Calculated properties

Ti3PtO (I4/mcm), neutral oxygen vacancy defect, 40 atoms per supercell by DFT (PBEsol) → N(E) within ~0.4 eV of E_F 0.999 states/eV per atom
Cr2Se2ClI (Pmm2) by MS-B86bl → net magnetic moment μ 1.00 μ_B/atom
Hg3Zn3SeTe5 (Pm), copper-for-mercury substitution (site 3 of 3), sublattice concentration 1/6 by PBEsol+D3(BJ) (remark: doubtful: it includes the strain energy of another functional's geometry) → substitution energy 0.71 eV
Mg2Au (Pnma), neutral interstitial magnesium, in the magnesium-rich limit, using a cell of 24 atoms by DFT (PBEsol) (remark: doubtful: the cell, or its vacuum, may be too small for this result) → formation energy E_f 1.51 eV
Ti2ZrMoTe8 (P2/m), 2D form, 1-layer slab by r2SCAN meta-GGA (remark: not the ground state) → calculated band gap 0.00 eV
(11-20) Mg2Ag3In surface (P-3m1), t_film = 9.4 Å by r2SCAN+D3(BJ)-ATM → E_surf 1.00 J/m^2
BeCN2 (I-4m2) by HISS → calculated band gap 5.71 eV
Y3GaO (Cmcm) by DFT-LDA → N(E) within ~0.4 eV of E_F 0.763 states/eV per atom
(001) MgCd4O5 surface (I4/m), t_film = 9.2 Å by DFT (PBEsol) → ionization potential 4.93 eV
Y7Pt2Se2 (Imm2) by MACE-MPA-0 (machine-learned potential) → softest optical mode frequency at q = 0 (negative if unstable) 53.79 1/cm
fluorite-type PtSn2, gold-for-tin substitution, sublattice concentration 1/16 by TM (remark: doubtful: it includes the strain energy of another functional's geometry) → substitution energy 0.58 eV
TaIr5 (Cmmm), neutral tantalum vacancy defect, in the tantalum-rich limit, using a cell of 36 atoms by N12 (remark: doubtful: it includes the strain energy of another functional's geometry) → formation energy E_f 5.20 eV
MgTi2Ir2 (P4/mbm) by DFT (PBEsol) → average volume per atom 16.1 Å^3/atom
Cu2VSe4 (P-42m) by vdW-DF → N(E) within ~0.4 eV of E_F 0.634 states/eV per atom
CuAgNb2O6 (P21) by DFT (PBEsol) (remark: doubtful) → electron band mass 0.86 m_0
(110) Hf2MoIn surface (P4/mmm), t_film = 7.2 Å by r2SCAN meta-GGA → calculated band gap 0.00 eV
(100) Pt2ZnGa2 surface (P4/mbm), t_film = 6.9 Å by DFT (PBEsol) → N(E) within ~0.2 eV of E_F 0.301 states/eV per atom
MoN (P63/mmc), arsenic-for-molybdenum substitution (site 1 of 2), sublattice concentration 1/16 by DFT (PBEsol) → substitution energy 3.47 eV
Mn2FeGaC (P2/m), N substituting for C, 1 in 6 by DFT (PBEsol) (remark: doubtful: it relaxed to a cell whose proportions differ from the given one's by over 8%) → N(E) within ~0.4 eV of E_F 0.822 states/eV per atom, spin polarization around the Fermi energy -23.80 %, net spin magnetization integrated over the cell 18.12 Bohr magnetons, largest atomic spin magnetic moment 1.185 Bohr magnetons
BaZnGe3 (I4mm), Au substituting for Zn, 1 in 5 by PET-OMAD-S (machine-learned potential) → substitution energy -0.67 eV
YSc3In2N6 (P2/m) by DD-r2SCANH → calculated largest spacing between adjacent energy levels near the Fermi level 1.869 eV, calculated HOMO-LUMO energy gap ΔE_HL 1.869 eV
BaNi3Zn2 (P6/mmm), neutral neon interstitial, 36-atom supercell, referenced to the pure elements by DFT (PBEsol) → formation energy E_f 2.13 eV
(100) YAu surface (Cmcm), t_film = 11.1 Å by TM (remark: doubtful: it includes the strain energy of another functional's geometry) → E_surf 1.37 J/m^2
Ga2Se3 (C2/m), 2D form, 2 monolayers by TASK → ionization potential 5.50 eV